Simulation summary

B20 NiSi in #198, (001) surface plane, 6.7 Å film
functional: GGA-PBE
work function φ: 4.60 eV
experimental value: NiSi (Pnma): work function = 4.84 eV (approximate value)